Simulation summary

- Al(CH2CHCH2)(N(CH3)2)2 adsorbed on the (110) surface of RhAl terminated by both Al and Rh: rev-vdW-DF2 Al-N bond length within the adsorbate 1.99 Å, C-N bond length within the adsorbate 1.48 Å